At the r²SCAN level, GdMgRuB6 in Pmma shows a theoretical density of 6.43 g cm⁻³, a formation energy with respect to competing phases of 40 meV/atom, an E_coh per atom of 5.99 eV per atom and a DOS(E_F) of 0.21 per eV per atom.
At the r²SCAN level, BaCa2Cd4Zn2P6 in C2/m shows an energy separation to the next conduction band at the CBM of 0.95 eV, a minimum VB1–VB2 splitting over states near the VBM of 0.00 eV, a lowest hole effective mass in any crystal direction of 0.32 m_0, a largest principal effective mass of holes of 0.69 m_0, an absolute VBM offset between spin channels of 0.00 eV and a splitting between the top two valence bands at the VBM of 0.03 eV.